DFT results

| Compound | Symmetry | Method | Energy of formation [eV per atom] |
|---|---|---|---|
| IrCu2Nb | P4/mmm | DFT (PBE) | -0.04 |
| CuIr | Pmmn | PET-OMAD-S (machine-learned potential) | 0.09 |
| VNb2CN2 | I4/mmm | DFT (PBEsol) | -0.96 |
| ZnSr2P2 | I4/mmm | DFT (PBEsol) | -0.84 |